When a surface W atom (bonded to 10 W, and to Al of the adsorbate; level with the adsorbate-free surface's top heavy atom; one of 3 alike) beside the adsorbed product of the step AlMe* → Al* + Me* (earlier: AlMe3 monomer dissociates at its bond to Me, then the fragment gives Me to the face) on clean W(110) surface (surface concentration Γ = 0.88 nm⁻²) is calculated with RPBE ΔSCF on r2SCAN+rVV10 geometries (remark: its lab check passed, but had no case like this; the product may have lower forms), the W 4f7/2 BE (vs. EF, one-point calibration to experiment) is 30.98 eV and the W 4f7/2 binding energy shift relative to the substrate peak is -0.41 eV.